Calculated properties

rhombohedral LaAgSeS (R-3m) by r2SCAN+rVV10 and r2SCAN → m* (hole polaron) 1.9 m₀
rhombohedral Zn2FeV3O8 (R-3m) by r2SCAN + spin-orbit coupling → magnetocrystalline anisotropy constant 0.20 MJ/m³, magnetic anisotropy energy (MAE) 0.046 meV per magnetic atom
rhombohedral sodium acid fluoride (R-3m), T = 300 K by DFT-r2SCAN → intragranular κ_lat along the a axis (grain size 100 nm) 6.2 W/m·K, b-axis κ_ph within one 100 nm crystallite 6.2 W/m·K, lattice thermal conductivity κ_L of an individual 100 nm crystallite along the c axis 4.5 W/m·K
YIrPtGe2 (P4/nmm) by DFT-r2SCAN → zz component of the Pt electric-field-gradient tensor in its principal axis system -4.61 ×10²¹ V/m², η_Q(Pt) 0.00